B3LYP-D4/C-PCM predicts that the second transition state in the aqueous cleavage of the Si-O bond of SiF3-OSi(CH3)3 (a cluster model of a silylated oxide or low-k film) by HF2⁻ (3 further explicit waters, etchant at 1 mol/L, associative path; at this point: Si-F forms and 4 H transfers) has a Si-O distance (bond to the leaving group) of 1.693 Å, a magnitude of the imaginary frequency of 52 cm-1, a Si-F distance (forming bond) of 2.383 Å and an angle between the forming bond and the bond to the leaving group of 82 degrees.
B3LYP-D4/C-PCM predicts that the first intermediate in the aqueous cleavage of the Si-O bond of SiF3-OSiH3 (a cluster model of SiO2) by water (helped by H2PO4⁻) (3 further explicit waters, etchant at 1 mol/L, associative path; at this point: adduct) has a Si-O distance (bond to the leaving group) of 1.643 Å.
B3LYP-D4/C-PCM predicts that the first transition state in the aqueous cleavage of the Si-O bond of SiF2-O in the ring SiF2O(SiH2O)2 (a cluster model of strained SiO2) by HF with H3O⁺ (3 further explicit waters, etchant at 1 mol/L, its parts already together, associative path; at this point: Si-F forms and H transfer) has a Si-O distance (bond to the leaving group) of 1.643 Å, a magnitude of the imaginary frequency of 212 cm-1, a Si-F distance (forming bond) of 2.243 Å and an angle between the forming bond and the bond to the leaving group of 80 degrees.
B3LYP-D4/C-PCM gives the second intermediate in the aqueous cleavage of the Si-O bond of Si(OH)2-O in the ring Si(OH)2O(Si(OH)2O) (a cluster model of strained SiO2) by water (helped by H3PO4) (3 further explicit waters, etchant at 1 mol/L, associative path; at this point: adduct) a Si-O distance (bond to the leaving group) of 1.735 Å.
B3LYP-D4/C-PCM predicts that the first transition state in the aqueous cleavage of the Si-O bond of Si(OH)3-OH by two HF (3 further explicit waters, etchant at 1 mol/L, its parts already together, associative path; at this point: Si-F forms and H transfer) has a Si-O distance (bond to the leaving group) of 1.645 Å, a magnitude of the imaginary frequency of 156 cm-1, a Si-F distance (forming bond) of 2.153 Å and an angle between the forming bond and the bond to the leaving group of 83 degrees.
B3LYP-D4/C-PCM gives the second TS in the aqueous Si-O bond-breaking reaction between NH3 and the Si(OH)2F-OSi(OH)3 cluster model of SiO2 (3 further explicit waters, etchant at 1 mol/L, associative path; at this point: Si-O forms) a Si-O distance (bond to the leaving group) of 1.683 Å, a magnitude of the imaginary frequency of 60 cm-1, a Si-O distance (forming bond) of 2.953 Å and an angle between the forming bond and the bond to the leaving group of 73 degrees.
B3LYP-D4/C-PCM gives the second transition state in the aqueous cleavage of the Si-O bond of Si(OH)-O at a corner of the prism Si6O9, on the edge between its two triangles, whose other corners bear H (a cluster model of SiO2) by OH⁻ (3 further explicit waters, etchant at 1 mol/L, associative path; at this point: Si-O breaks) a Si-O distance (bond to the leaving group) of 2.319 Å and a magnitude of the imaginary frequency of 180 cm-1.
B3LYP-D4/C-PCM gives the first transition state in the aqueous cleavage of the Si-O bond of Si(OH)3-OZr(OH)3 (a cluster model of a silicate of Zr) by HF2⁻ (3 further explicit waters, etchant at 1 mol/L, associative path; at this point: Si-F forms) a Si-O distance (bond to the leaving group) of 1.637 Å, a magnitude of the imaginary frequency of 162 cm-1, a Si-F distance (forming bond) of 2.092 Å and an angle between the forming bond and the bond to the leaving group of 86 degrees.
B3LYP-D4/C-PCM gives the intermediate in the aqueous cleavage of the Si-O bond of Si(OSiH3)(CH3)2-OSiH3 (a cluster model of a low-k organosilicate) by OH⁻ (3 further explicit waters, etchant at 1 mol/L, associative path; at this point: adduct) a Si-O distance (bond to the leaving group) of 1.833 Å.
B3LYP-D4/C-PCM gives the intermediate state in Si-O bond cleavage by HF2⁻(aq) in SiO2 represented by the cluster Si(OH)3-OSi(OH)F2 (3 further explicit waters, etchant at 1 mol/L, associative path; at this point: adduct) a Si-O distance (bond to the leaving group) of 1.735 Å, a Si-F distance (new bond) of 1.749 Å and an angle between the new bond and the bond to the leaving group of 178 degrees.
B3LYP-D4/C-PCM predicts that the transition state in the aqueous cleavage of the Si-O bond of Si(CH3)3-OSiH3 (a cluster model of a low-k organosilicate) by water (helped by H2PO4⁻) (3 further explicit waters, etchant at 1 mol/L, direct path with no adduct; at this point: Si-O forms, Si-O breaks and 4 H transfers) has a Si-O distance (bond to the leaving group) of 2.236 Å, a magnitude of the imaginary frequency of 99 cm-1, a Si-O distance (forming bond) of 1.898 Å and an angle between the forming bond and the bond to the leaving group of 179 degrees.
B3LYP-D4/C-PCM gives the second transition state in the aqueous cleavage of the Si-O bond of SiH2(OSiH3)-OSiH3 (a cluster model of hydrogen silsesquioxane) by water (helped by H3PO4) (3 further explicit waters, etchant at 1 mol/L, associative path; at this point: Si-O breaks and H transfer) a Si-O distance (bond to the leaving group) of 1.962 Å and a magnitude of the imaginary frequency of 425 cm-1.
B3LYP-D4/C-PCM gives the third transition state in the aqueous cleavage of the Si-O bond of Si(OH)2-O in the ring Si(OH)2O(Si(OH)2O)2 (a cluster model of strained SiO2) by acid hydrolysis with H3O⁺ (3 further explicit waters, etchant at 1 mol/L, associative path; at this point: Si-O breaks and H transfer) a Si-O distance (bond to the leaving group) of 2.261 Å and a magnitude of the imaginary frequency of 117 cm-1.
B3LYP-D4/C-PCM predicts that the first transition state in the aqueous cleavage of the Si-O bond of SiH2(SiH3)-OH (a cluster model of silicon) by HF with H3O⁺ (3 further explicit waters, etchant at 1 mol/L, its parts already together, associative path; at this point: Si-F forms and 2 H transfers) has a Si-O distance (bond to the leaving group) of 1.796 Å, a magnitude of the imaginary frequency of 263 cm-1, a Si-F distance (forming bond) of 2.089 Å and an angle between the forming bond and the bond to the leaving group of 176 degrees.
B3LYP-D4/C-PCM predicts that the fifth transition state in the aqueous cleavage of the Si-O bond of SiF3-OAs(OH)2 (a cluster model of arsenic-doped oxide) by OH⁻ (3 further explicit waters, etchant at 1 mol/L, associative path; at this point: Si-O breaks and H transfer) has a Si-O distance (bond to the leaving group) of 1.940 Å and a magnitude of the imaginary frequency of 644 cm-1.
B3LYP-D4/C-PCM gives the first transition state in the aqueous cleavage of the Si-O bond of Si(OSiH3)(OH)2-OSiH3 (a cluster model of SiO2) by water (helped by H2PO4⁻) (3 further explicit waters, etchant at 1 mol/L, associative path; at this point: Si-O forms) a Si-O distance (bond to the leaving group) of 1.656 Å, a magnitude of the imaginary frequency of 111 cm-1, a Si-O distance (forming bond) of 2.419 Å and an angle between the forming bond and the bond to the leaving group of 79 degrees.
B3LYP-D4/C-PCM predicts that the first intermediate in the aqueous cleavage of the Si-O bond of SiF3-OSi(OH)3 (a cluster model of SiO2) by HO2⁻ (keeping its O-O bond) (3 further explicit waters, etchant at 1 mol/L, associative path; at this point: adduct) has a Si-O distance (bond to the leaving group) of 1.612 Å.
B3LYP-D4/C-PCM predicts that the first intermediate in the aqueous cleavage of the Si-O bond of Si(OH)-O at a corner of the cube Si8O12, whose other corners bear H (a cluster model of SiO2) by HF with H3O⁺ (3 further explicit waters, etchant at 1 mol/L, its parts already together, associative path; at this point: adduct) has a Si-O distance (bond to the leaving group) of 1.646 Å, a Si-F distance (new bond) of 1.785 Å and an angle between the new bond and the bond to the leaving group of 89 degrees.
B3LYP-D4/C-PCM gives the third transition state in the aqueous cleavage of the Si-O bond of Si(OSiH3)2F-OSiH3 (a cluster model of SiO2) by H3PO4 with H3O⁺ (3 further explicit waters, etchant at 1 mol/L, its parts already together, associative path; at this point: Si-O breaks) a Si-O distance (bond to the leaving group) of 2.231 Å and a magnitude of the imaginary frequency of 92 cm-1.
B3LYP-D4/C-PCM predicts that the second intermediate in the aqueous cleavage of the Si-O bond of SiF3-OSi(CH3)3 (a cluster model of a silylated oxide or low-k film) by HF with H3O⁺ (3 further explicit waters, etchant at 1 mol/L, its parts already together, associative path; at this point: adduct) has a Si-O distance (bond to the leaving group) of 1.831 Å.
B3LYP-D4/C-PCM predicts that the first intermediate in the aqueous cleavage of the Si-O bond of Si(OH)3-OB(OH)2 (a cluster model of borosilicate glass) by HF (3 further explicit waters, etchant at 1 mol/L, associative path; at this point: adduct) has a Si-O distance (bond to the leaving group) of 1.726 Å, a Si-F distance (new bond) of 1.746 Å and an angle between the new bond and the bond to the leaving group of 178 degrees.
B3LYP-D4/C-PCM gives the third transition state in the aqueous cleavage of the Si-O bond of Si(OH)3-OPO(OH)2 (a cluster model of phosphosilicate glass) by water (helped by H3PO4) (3 further explicit waters, etchant at 1 mol/L, associative path; at this point: Si-O breaks) a Si-O distance (bond to the leaving group) of 2.209 Å and a magnitude of the imaginary frequency of 146 cm-1.
B3LYP-D4/C-PCM gives the fourth intermediate in the aqueous cleavage of the Si-O bond of SiF3-OSi(OH)3 (a cluster model of SiO2) by H3PO4 (3 further explicit waters, etchant at 1 mol/L, associative path; at this point: adduct) a Si-O distance (bond to the leaving group) of 2.039 Å.
B3LYP-D4/C-PCM gives the first transition state in the aqueous cleavage of the Si-O bond of Si(OH)3-OAl(OH)2(H2O) (a cluster model of a silicate of Al) by acid hydrolysis with H3O⁺ (3 further explicit waters, etchant at 1 mol/L, associative path; at this point: Si-O forms and 2 H transfers) a Si-O distance (bond to the leaving group) of 1.733 Å, a magnitude of the imaginary frequency of 126 cm-1, a Si-O distance (forming bond) of 2.268 Å and an angle between the forming bond and the bond to the leaving group of 177 degrees.
B3LYP-D4/C-PCM predicts that the first transition state in the aqueous cleavage of the Si-O bond of Si(OSiH3)2(CH3)-OSiH3 (a cluster model of a low-k organosilicate) by water (helped by H2SO4) (3 further explicit waters, etchant at 1 mol/L, its parts already together, associative path; at this point: Si-O forms and 2 H transfers) has a Si-O distance (bond to the leaving group) of 1.860 Å, a magnitude of the imaginary frequency of 511 cm-1, a Si-O distance (forming bond) of 1.936 Å and an angle between the forming bond and the bond to the leaving group of 175 degrees.
ωB97X-D3(BJ) predicts that the transition state of the gas-phase ligand exchange Ir(acac)(CO)2 + SiCl4 → IrCl(CO)2 + SiCl3OC(CH3)(CHC(CH3)(O)) (singlet path, step 2 of 2; acac: acetylacetonate) has a Si-O distance (bond that the reaction forms) of 1.78 Å and a Si-O Mayer bond order (bond that the reaction forms) of 1.42.
B3LYP-D4/C-PCM gives the first transition state in the aqueous cleavage of the Si-O bond of Si(OH)3-OPO(OH)2 (a cluster model of phosphosilicate glass) by HF2⁻ (3 further explicit waters, etchant at 1 mol/L, associative path; at this point: Si-F forms and 2 H transfers) a Si-O distance (bond to the leaving group) of 1.659 Å, a magnitude of the imaginary frequency of 193 cm-1, a Si-F distance (forming bond) of 2.230 Å and an angle between the forming bond and the bond to the leaving group of 84 degrees.
B3LYP-D4/C-PCM gives TS1 for Si–O bond cleavage in Si(OH)2F-OSiH3 (SiO2 cluster model) by aqueous OH⁻ (2 further explicit waters, etchant at 1 mol/L, associative path; at this point: Si-O forms) a Si-O distance (bond to the leaving group) of 1.635 Å, a magnitude of the imaginary frequency of 132 cm-1, a Si-O distance (forming bond) of 2.475 Å and an angle between the forming bond and the bond to the leaving group of 83 degrees.
B3LYP-D4/C-PCM predicts that the Si(OH)2F-OSi(OH)3 cluster model of SiO2 at the third transition state of silicon–oxygen bond scission by HF2⁻ in water (3 further explicit waters, etchant at 1 mol/L, associative path; at this point: Si-O breaks) has a Si-O distance (bond to the leaving group) of 2.271 Å and a magnitude of the imaginary frequency of 99 cm-1.
B3LYP-D4/C-PCM gives the second intermediate in the aqueous cleavage of the Si-O bond of Si(OSiH3)3-OH (a cluster model of SiO2) by HF with H3O⁺ (3 further explicit waters, etchant at 1 mol/L, its parts already together, associative path; at this point: adduct) a Si-O distance (bond to the leaving group) of 1.860 Å, a Si-F distance (new bond) of 1.720 Å and an angle between the new bond and the bond to the leaving group of 179 degrees.
B3LYP-D4/C-PCM gives the third intermediate in the aqueous cleavage of the Si-O bond of SiF3-OSi(OH)3 (a cluster model of SiO2) by NH2O⁻ (3 further explicit waters, etchant at 1 mol/L, associative path; at this point: adduct) a Si-O distance (bond to the leaving group) of 1.738 Å.
B3LYP-D4/C-PCM gives TS1 for Si–O bond cleavage in Si(OSiH3)(OH)2-OH (SiO2 cluster model) by aqueous HF2⁻ (3 further explicit waters, etchant at 1 mol/L, associative path; at this point: Si-F forms and H transfer) a Si-O distance (bond to the leaving group) of 1.653 Å, a magnitude of the imaginary frequency of 172 cm-1, a Si-F distance (forming bond) of 2.195 Å and an angle between the forming bond and the bond to the leaving group of 85 degrees.